Computed values

## Bi2Te3 (space group #166), sheet, 2 layers
PBE+D3(BJ) results
ionization energy: 4.97 eV
measured: Bi2Te3 (R-3m): ionisation energy 5.3 eV (photoemission threshold)